DFT results

formula & space group & functional & result \\
\hline
Ba3Fe2Ge4O14 & C2 & r2SCAN+U & elastic constant (C44) 50.1 GPa; elastic constant (C55) 47.7 GPa; elastic constant (C66) 30.3 GPa; elastic constant (C15) 6.5 GPa; elastic constant (C25) -21.7 GPa; elastic constant (C35) 3.0 GPa \\
Pd & - & DFT (r2SCAN) & states at the Fermi level per eV per atom of its element (Pd 4d) 1.30 \\
MgZr2Cu3 & P-3m1, no. 164 & DFT (r2SCAN) & mean Bader charge (Mg) 1.55 e; mean Bader charge (Zr) 1.32 e; mean Bader charge (Cu) -1.40 e \\
Rb2NaAgBr4 & Imma, no. 74 & r2SCAN+rVV10 & electron mass (along b) 0.33 m_e; electron mass (along c) 0.35 m_e; electron mass (along a) 0.36 m_e \\
Ti2TaTe6 & C2/m & r2SCAN+rVV10 & interband ε2 (0.5 eV) 27; interband ε2 (0.75 eV) 23; interband ε2 (1 eV) 20; interband ε2 (1.25 eV) 15; interband ε2 (1.5 eV) 10; interband ε2 (2 eV) 6.3 \\
SrCrVO5 & C2/c, no. 15 & r2SCAN+U & calculated band gap 0.92 eV \\
Ca2RuPt3Ge4 & P-4m2 & DFT (r2SCAN) & electrons per atom (filled shells, Ge 4p) 3.0; band centre from the Fermi level (filled shells, Ge 4p) -3.88 eV \\
Pd5AlI2 & I4/mmm, no. 139 & r2SCAN+rVV10 & states at the Fermi level per eV per atom of its element (Pd 4d) 0.34; states at the Fermi level per eV per atom of its element (Al 3p) 0.084; states at the Fermi level per eV per atom of its element (I 5p) 0.38 \\